SnO2 in #137 by DFT-PBEsol → D_calc 7.313 g cm⁻³, ⟨d_NN⟩ 2.037 Å, unit cell dimension a 3.562 Å, lattice parameter c 5.394 Å, average Sn-site bond length (4 nearest neighbors) 2.037 Å [expt.: SnO2 (P42/mnm): density = 6.99 g/cm³]
HfTiWN3 in P3m1 by DFT-PBEsol → D_calc 12.28 g cm⁻³, ⟨d_NN⟩ 2.154 Å, unit cell dimension a 3.056 Å, lattice parameter c 7.561 Å, average W-site bond length (6 nearest neighbors) 2.166 Å